crystal, case, theory, "Q_Bader (mean, before modification) of surface C that ends up bonded to 1 added F [e]", "mean net atomic charge (Bader) after modification, surface C with 1 added F neighbours [e]", "dbb(C–C), mean over intact back bonds, before modification, surface C bonded to 1 added F [angstrom]", "average length of the unbroken C–C back bonds after surface modification, for surface C atoms with 1 added F attached [angstrom]"
"diamond(100)-(2×1), with one H on each dimer atom, after replacing 7.9 H per nm² by F", cell area 1.01 nm², r²SCAN+rVV10, 0.01, 0.57, 1.566, 1.560